Ca3AsF3 (P21/m) was studied in DFT (LDA), where its CBM effective mass equals 0.37 m_0. Within r2SCAN+D3(BJ), ordered Hf0.5Ti0.5O3 (Pm) (remark: doubtful) is found to have a CBM effective mass of 3.29 m_0. Within DFT (PBEsol), In2Ga2AlN5 (I-4m2) is found to have a CBM effective mass of 0.11 m_0. Within DFT (r2SCAN), AgZn2GaS4 (I-42m) is found to have a CBM effective mass of 0.19 m_0. Ca2AlTaO6 (Fm-3m) was studied in DFT (LDA), where its CBM effective mass equals 0.66 m_0. Within DFT (r2SCAN), Cs4Sn3PbSb4 (P3m1) is found to have a CBM effective mass of 1.06 m_0. Within MS2, Na2HgSiS4 (I-42m) is found to have a CBM effective mass of 0.27 m_0. Within DFT (LDA), YInSe3 (P3m1) is found to have a CBM effective mass of 0.19 m_0. Within mBJ, ordered BeMgSe0.5Te1.5 (P-4m2) is found to have a CBM effective mass of 0.40 m_0. KGaH2 (Cmcm) was studied in DFT (r2SCAN), where its CBM effective mass equals 0.14 m_0. Within MS-PBEl, AlPS4 (I-4) is found to have a CBM effective mass of 0.80 m_0. ordered Mg0.5Cd0.5O (Pmmn) was studied in DFT (r2SCAN), where its CBM effective mass equals 0.25 m_0. KTlSSe (I212121) was studied in DFT (r2SCAN), where its CBM effective mass equals 0.34 m_0. KLiSe (P-6m2) was studied in optPBE-vdW, where its CBM effective mass equals 0.29 m_0. MgIn2ZrN4 (I-42m) was studied in DFT (r2SCAN), where its CBM effective mass equals 0.33 m_0. Pb4MgS3Se2 (I4mm) was studied in TASK, where its CBM effective mass equals 0.43 m_0. Fr2Ga2Sb2O (C2/m) was studied in DFT (r2SCAN), where its CBM effective mass equals 0.22 m_0. Sn4ZrS4Se6 (P3m1) was studied in DFT (LDA), where its CBM effective mass equals 0.42 m_0. CsZn4P2As (P4/mmm) was studied in mTASK, where its CBM effective mass equals 0.22 m_0. Within MS-PBEl, Ga2AlNP2 (I-4m2) (remark: doubtful: the cell isn't fully relaxed) is found to have a CBM effective mass of 0.18 m_0. Within r2SCAN+rVV10, ZnPSe2S (P-1) is found to have a CBM effective mass of 0.23 m_0. ordered InP0.5Sb0.5 (Cm) was studied in r2SCAN+D3(BJ) (remark: doubtful: the gap is so narrow that the bands may be inverted), where its CBM effective mass equals 0.03 m_0. Within DFT (r2SCAN), ordered Hg0.6Zn0.4S (Imm2) is found to have a CBM effective mass of 0.09 m_0. BaSrCdSb2 (Cm) was studied in PBEsol+D3(BJ), where its CBM effective mass equals 0.26 m_0. ordered AuGaSe1.5Te0.5 (C2) was studied in DFT (r2SCAN), where its CBM effective mass equals 0.07 m_0. Within DFT (PBEsol), ScVO4 (Cmcm) is found to have a CBM effective mass of 1.06 m_0. Within DFT (r2SCAN), CaZn4Se4Te (Imm2) is found to have a CBM effective mass of 0.15 m_0. Within hybrid DFT (HSE06), Pb2Cl5F (I4mm) is found to have a CBM effective mass of 0.38 m_0. ordered MgIn1.5Ga0.5O4 (R-3m) was studied in TASK, where its CBM effective mass equals 0.33 m_0. Within DFT (LDA), Y2BiSbO8 (Cmmm) is found to have a CBM effective mass of 0.30 m_0. ZnAl2SnO6 (R3) was studied in r2SCAN+D3(BJ)-ATM, where its CBM effective mass equals 0.36 m_0. RbIBr2 (P63/mmc) was studied in DFT (PBEsol), where its CBM effective mass equals 0.81 m_0.